Calculated properties

NbMoS3 (P21/m) was studied in DFT (r2SCAN), where its resistivity × MFP, worst axis equals 288 ×10⁻¹⁶ Ω m².
Within DFT (r2SCAN), YCuGe (P63/mmc) is found to have a resistivity × MFP, worst axis of 64.7 ×10⁻¹⁶ Ω m².
Within DFT (r2SCAN), LaHfB4 (P6/mmm) is found to have a resistivity × MFP, worst axis of 24.0 ×10⁻¹⁶ Ω m².
LaPd4Si2 (P42/mnm) was studied in DFT (r2SCAN), where its resistivity × MFP, worst axis equals 22.9 ×10⁻¹⁶ Ω m².
Nb2Au3 (I4/mmm) was studied in DFT (r2SCAN), where its resistivity × MFP, worst axis equals 16.5 ×10⁻¹⁶ Ω m².
Within DFT (r2SCAN), Ti3PtBe8 (R3m) is found to have a resistivity × MFP, worst axis of 86.9 ×10⁻¹⁶ Ω m².
Within DFT (r2SCAN), YCuAu4Zn2 (R-3m) is found to have a resistivity × MFP, worst axis of 20.9 ×10⁻¹⁶ Ω m².
Within DFT (r2SCAN), Ca2Rh3As (R-3m) is found to have a resistivity × MFP, worst axis of 17.0 ×10⁻¹⁶ Ω m².